DFT results

| compound | space group | case | lab value | functional | remark | ΔEf [eV per atom] |
|---|---|---|---|---|---|---|
| AgGaSe2 | Pna21 | - | AgGaSe2 (I-42d): formation enthalpy = -239.4 kJ/mol (298 K, EMF) | PET-OMAD-S (machine-learned potential) | - | -0.41 |
| MgPt2In | I4/mmm | - | - | r²SCAN+rVV10 | - | -0.74 |
| Ta3Mo | P4/nmm | - | - | BEEF-vdW | doubtful: it includes the strain energy of another functional's geometry | -0.10 |
| W2Mo4RuIr | Pmmm | - | - | r2SCAN | - | 0.00 |
| lanthanum dititanate (La2Ti2O7) | C2/m | - | - | r2SCAN | - | -3.56 |
| LiYS2 | I4_1/amd | - | - | WC | doubtful: it includes the strain energy of another functional's geometry | -2.02 |
| Ti2NiPd5 | I4/mmm | - | - | MACE-MPA-0 (machine-learned potential) | - | -0.58 |
| PdNi2Sn | P4/mmm | - | - | PET-OMat-S (machine-learned potential) | - | -0.26 |
| Nb5V3C3N5 | P3m1 | - | - | r²SCAN+D3(BJ)-ATM | - | -0.92 |
| MoCoSi | Pnma | - | - | r2SCAN | - | -0.41 |
| YbCdSn | P-62m | - | - | r2SCAN | doubtful | -0.57 |
| FePt3Ni3 | R3m | - | - | r2SCAN | - | -0.06 |
| Zr2Nb2Ru | R3m | - | - | r2SCAN | - | -0.16 |
| Sc2MnCo2Al | C2/m | - | - | optB86b-vdW | doubtful: it includes the strain energy of another functional's geometry | -0.38 |
| Nb4Co2Ag | Cmmm | - | - | HSE06 | - | 0.31 |
| Sc2ZrNiCu2Al3 | Amm2 | - | - | r2SCAN | - | -0.56 |
| YRh2Bi2 | Pmmn | - | - | PBEsol | - | -0.49 |
| BaSrSO | I-4m2 | - | - | LDA | - | -2.48 |
| Ta2WB2 | P4/mbm | - | - | PET-OMat-S (machine-learned potential) | - | -0.66 |
| NiNbP2 | P63/mmc | - | - | PBEsol | - | -0.85 |
| Li2Ba2SbBi | P-6m2 | - | - | PBEsol | - | -0.92 |
| AsSBr | P2_1/m | nanosheet, 1-layer-thick film | - | r²SCAN+D3(BJ) | - | -0.35 |
| Mg7ZnSeTe7 | Pmm2 | - | - | PET-OMat-S (machine-learned potential) | - | -0.86 |
| RuIrO4 | I41md | - | - | r2SCAN | - | -1.08 |
| W2RuIr | C2/m | - | - | PBEsol | - | -0.13 |
| RuCo2Rh3Al6 | Pmm2 | - | - | BLYP | doubtful: it includes the strain energy of another functional's geometry | -0.83 |
| Cu2ZnSnSeTe3 | Cm | - | - | LDA | doubtful: it includes the strain energy of another functional's geometry | -0.20 |
| Zn4CdS4Se | I-4 | - | - | SevenNet-0+D3(BJ) (machine-learned potential) | - | -0.79 |
| CaZr4Zn5 | P4/mmm | - | - | r²SCAN+SOC | doubtful: it includes the strain energy of another functional's geometry | -0.29 |
| Li2SrAsH | Cmcm | - | - | PET-OMat-S (machine-learned potential) | - | -0.77 |
| In4S3Se3 | C2 | - | - | TM | doubtful: it includes the strain energy of another functional's geometry | -0.59 |
| CuAsO2 | C2 | - | - | rSCAN | doubtful: it includes the strain energy of another functional's geometry | -0.96 |